Crystal	Symmetry	Case	Method	Remark	Result
amorphous Al2O3 with a surface fluorine density of 7.2 nm⁻²	-	F atom (bonded to Al of the surface; one of 2 alike) of reacted NF3 (split into NO (with O from the slab, with no bond to the surface) and 3 × F (on Al)), coverage 0.90 per nm²	r²SCAN ΔSCF on r²SCAN+rVV10 geometries	not checked against measurements; one small patch, and a learned potential made the glass; the surface is metastable, as it has a lower form; other products may be lower	initial-state part of the F 1s shift (relative to F bonded to N in gaseous NF3) -1.67 eV
p(2×2) asymmetric-dimer reconstruction of clean Si(100)	-	F atom (bonded to Ta; F-Ta 1.83 Å) of intact adsorbed TaF5, coverage 0.85 per nm²	r²SCAN ΔSCF on r²SCAN+rVV10 geometries	not checked against measurements; partly dissociated, with a bond stretched by over 18%	initial-state part of the F 1s shift (relative to F bonded to Ta in gaseous TaF5, 1.88 Å from its heavy neighbour) 0.97 eV
clean TiN(100)	-	F atom (in C4F6; bonded to C; F-C 1.35 Å; one of 2 alike) of reacted octafluorocyclobutane (split into C4F6 (on Ti) and 2 × F (on Ti)), coverage 0.86 per nm²	r²SCAN ΔSCF on r²SCAN+rVV10 geometries	not checked against measurements; other products may be lower	initial-state part of the F 1s shift (relative to F bonded to C in gaseous C4F8, after adding the adsorbate-free surface's work function) -1.07 eV
silanol-terminated SiO2 (α-cristobalite, (101) face) with 4.9 single ≡Si–OH sites per nm²	-	F atom (in F5W; bonded to W; accepting an H bond from O; one of 5 alike) of the adsorbed product of the step O-H* + WF6 → O-WF5* + HF, coverage 0.61 per nm²	r²SCAN ΔSCF on r²SCAN+rVV10 geometries	not checked against measurements; the product may have lower forms	initial-state part of the F 1s shift (relative to F bonded to W in gaseous WF6) -0.45 eV
diamond-cubic Ge	Fd-3m	vacancy of Ge next to interstitial F, at the measured lattice, charge +1, atom: F with 1 Ge at 1.84 Å, part of the defect	r²SCAN ΔSCF	such values missed their lab check, which had only other elements; one k-point can split like atoms by about 0.3 eV	initial-state part of the F 1s shift (relative to interstitial F at charge -1) 2.03 eV